An O atom (neighbours Ga at 1.86 Å (which has 4 O), Zn at 2.03 Å (3 O), In at 2.15 Å (6 O), Zn at 2.45 Å (5 O); 3.5 Å from the defect) at an O vacancy with one H 3.7 Å away (charge -1; as H on metal; the missing O was bonded to 2 In and 2 Zn; the metals nearest to the vacant site are Zn at 1.8 Å, In at 2.0 Å, Zn at 2.3 Å, In at 2.7 Å and In at 3.4 Å) in amorphous In-Ga-Zn oxide (In:Ga:Zn = 5:1:6) was studied in HSE06 ΔSCF on r²SCAN geometries (remark: not checked against measurements; a learned potential made the glass; it may ionize in a larger cell; metals trap two of the electrons, and in HSE06 such forms are almost never as stable as charge +1; without the cell's charged background, about 0.2 eV higher per unit of positive charge), where its O 1s chemical shift in binding energy, referenced to the average of all O sites in the defect-free film equals -0.51 eV.

Within PBEsol ΔSCF on HSE06 geometries, an O atom (bonded to 3 In at 2.02 to 2.05 Å; 3.1 Å from the defect's centre; 3.0 Å into the amorphous In2O3 from the interface) at an In vacancy with added 3 H (charge +2; 3.5 Å into the amorphous In2O3 from the interface) in a stack of all-amorphous HfO$_{2}$-on-In$_{2}$O$_{3}$ stack (remark: atoms' shifts narrowly missed their lab check; one small model of the interface; includes a wider rearrangement of the stack) is found to have a ΔBE(O 1s) vs. the interior mean of defect-free amorphous In$_{2}$O$_{3}$ of -0.40 eV, an initial-state part of ΔE$_{B}$(O 1s) w.r.t. the mean E$_{B}$ of interior sites in amorphous In$_{2}$O$_{3}$ with the defect absent of -0.63 eV and a screening contribution to the O 1s binding-energy shift with respect to the average inside the a-In$_{2}$O$_{3}$ without the defect of 0.23 eV.

An O atom (bonded to 3 Zr at 2.09 to 2.21 Å; 2.5 Å from the defect's centre; 2.7 Å into the amorphous ZrO2 from the interface) at an O vacancy (charge -2; 4.2 Å into the amorphous ZrO2 from the interface) in a stack of all-amorphous ZrO$_{2}$-on-Al$_{2}$O$_{3}$ stack was studied in r²SCAN ΔSCF on HSE06 geometries (remark: atoms' shifts narrowly missed their lab check; one small model of the interface), where its ΔBE(O 1s) vs. the interior mean of defect-free amorphous ZrO$_{2}$ equals -0.59 eV.

Within r²SCAN ΔSCF, $\mathrm{N_{O}}$–$\mathrm{Sc_{Hf}}$ in ordered Hf$_{0.5}$Zr$_{0.5}$O$_{2}$ in Pc, monoclinic (polar orthorhombic phase, Hf and Zr in alternate (001) planes, charge 0, on the O site with 2 Hf at 2.04 to 2.13 Å and 1 Zr at 2.17 Å, atom: O with 1 N at 1.52 Å, 1 Sc at 2.02 Å and 1 Zr at 2.13 Å, 1.5 Å from the defect) (remark: such values missed their lab check) is found to have an oxygen 1s core-electron binding energy minus its value at the same site in the defect-free lattice of 1.47 eV, a ΔE$_{B}$(O 1s) relative to the perfect-crystal O site average of 1.25 eV, an initial-state component of the oxygen 1s XPS chemical shift, referenced to the same crystallographic site in the defect-free host of 1.54 eV and a final-state contribution to the O 1s core-level shift relative to the same site in the perfect crystal of -0.07 eV.

Within HSE06 ΔSCF on r²SCAN geometries, $\mathrm{Hf_{La}}$–$\mathrm{H_{i}}$ in hexagonal lanthanum oxide in P$\bar{3}$m1, trigonal (charge +2, on the O site with 4 La at 2.37 to 2.45 Å, atom: O with 1 H at 0.99 Å, 5 La at 2.53 to 2.96 Å and 2 O at 2.64 to 2.88 Å, 1.0 Å from the defect) (remark: such values missed their lab check) is found to have an oxygen 1s core-electron binding energy minus its value at the same site in the defect-free lattice of 2.43 eV and a ΔE$_{B}$(O 1s) relative to the perfect-crystal O site average of 2.17 eV.

An O atom (bonded to C and Si, and to Ti of the surface; one of 2 alike) of intact adsorbed Si(nPr)(OMe)3 on hydroxylated anatase TiO2(001), with 4.7 terminal OH per nm² (coverage 0.78 per nm²) was studied in PBEsol ΔSCF on r²SCAN+rVV10 geometries (remark: not checked against measurements; the real surface's full reconstruction is left out), where its core-level O 1s binding-energy shift (relative to O bonded to C and Si in gaseous Si(nPr)(OMe)3) equals -0.24 eV.

Within HSE06 ΔSCF on r²SCAN+rVV10 geometries, an O atom (in CH2O2; bonded to C, and to Si of the surface) of reacted HCOOH (inserted into a surface Si-Si bond) on NH$_{2}$- and H-passivated Si(100)-2×1 (one of each per dimer, NH$_{2}$ lining one side of the row and H the other) (surface coverage 0.85 nm⁻²) (remark: not checked against measurements; other products may be lower) is found to have a ΔBE(O 1s) vs. O bonded to C in HCOOH(g) of -2.99 eV.

Within HSE06 ΔSCF on r²SCAN geometries, an O atom (neighbours Ga at 1.84 Å (which has 4 O), Ga at 1.85 Å (4 O), Ga at 1.97 Å (5 O); 2.57 Å from the defect) at an O vacancy holding one H (charge +1; as H on metal; the missing O was bonded to 3 Ga; nearest metals Ga at 2.0 Å, Ga at 2.1 Å, Ga at 2.2 Å, In at 3.5 Å and In at 3.7 Å) in a-InGaO (In:Ga = 1:5) (remark: not checked against measurements; a learned potential made the glass; without the cell's charged background, about 0.2 eV higher per unit of positive charge) is found to have an O 1s chemical shift in binding energy, referenced to the average of all O sites in the defect-free film of 0.60 eV.

An O atom (of a hydroxyl; neighbours Ga at 2.04 Å (which has 5 O), In at 2.23 Å (6 O), In at 2.32 Å (6 O); H at 0.969 Å; 0.97 Å from the defect) at interstitial H (charge -1; as a hydroxyl; nearest metals Ga at 2.5 Å, In at 2.7 Å, In at 2.9 Å, In at 2.9 Å and In at 3.0 Å) in amorphous indium gallium zinc oxide with an atomic ratio of In:Ga:Zn = 3:2:1 was studied in HSE06 ΔSCF on r²SCAN geometries (remark: a learned potential made the glass; it may ionize in a larger cell; metals trap two of the electrons, and in HSE06 such forms are almost never as stable as charge +1; includes a lasting rearrangement of the glass; without the cell's charged background, about 0.2 eV higher per unit of positive charge), where its O 1s chemical shift in binding energy, referenced to the average of all O sites in the defect-free film equals 1.75 eV.

The O atom (of those within 4 Å) whose 1s level changes most at interstitial H (charge -1) in amorphous indium gallium zinc oxide with an atomic ratio of In:Ga:Zn = 1:2:1 was studied in HSE06 ΔSCF on r²SCAN geometries (remark: not checked against measurements; a learned potential made the glass; without the cell's charged background, about 0.2 eV higher per unit of positive charge; most sites include a lasting rearrangement of the glass; most sites probably have a lower form), where its avg. ΔBE(O 1s) (31 sites, vs. mean O BE of the defect-free film) equals -0.25 eV, its minimum ΔE$_{B}$(O 1s) over 31 sites, referenced to the mean for O in the defect-free film equals -0.89 eV, its shift in O 1s core-electron binding energy (ΔCEBE) from the O average of the film without defects, maximum of 31 sites equals 0.77 eV, its mean O 1s binding-energy shift of the 6 sites coordinated by 2 Ga and 1 Zn, referenced to the mean for O in the defect-free film equals -0.40 eV, its mean O 1s binding-energy shift of the 4 sites coordinated by 1 In and 2 Ga, referenced to the mean for O in the defect-free film equals -0.51 eV and its average O 1s chemical shift for oxygen bonded to 1 In, 2 Ga and 1 Zn (4 sites, relative to the mean oxygen binding energy in the defect-free film) equals 0.00 eV.

An O atom (bonded to 2 Si at 1.75 Å and 1 Hf at 2.19 Å; 4.4 Å from the defect's centre; 0.3 Å into the amorphous SiO2 from the interface) at an O vacancy (charge +2; 1.9 Å into the amorphous SiO2 from the interface) in a stack of monoclinic HfO2(001) on amorphous SiO2 was studied in PBEsol ΔSCF on HSE06 geometries (remark: atoms' shifts narrowly missed their lab check; one small model of the interface; includes a wider rearrangement of the stack; includes this model's interface dipole), where its shift in the oxygen 1s binding energy from its average in the interior of the monoclinic HfO$_{2}$ in the structure without the defect equals 2.92 eV, its initial-state contribution to the O 1s core-level shift relative to the average line inside defect-free monoclinic HfO$_{2}$ equals 2.10 eV and its final-state relaxation contribution to the O 1s BE shift relative to the average for atoms inside pristine monoclinic HfO$_{2}$ equals 0.82 eV.

Within PBEsol ΔSCF on HSE06+D3(BJ) geometries, an O atom (bonded to 2 Hf at 1.95 to 1.99 Å with an angle of 108°; 4.0 Å from the defect's centre; 0.8 Å into the amorphous HfO2 from the interface) at a Se vacancy with added 2 H (charge -1; spin moment 1 μB; 2.0 Å into the monolayer WSe2 from the interface) in a stack of a-HfO$_{2}$ on monolayer WSe$_{2}$ (remark: atoms' shifts narrowly missed their lab check; one small model of the interface; the mean of any spin-split line) is found to have a ΔBE(O 1s) vs. the interior mean of defect-free amorphous HfO$_{2}$ of -0.62 eV.